orthorhombic VTc2Rh (Cmcm, #63)
functional: r2SCAN
net magnetic moment: 0.0 μB per atom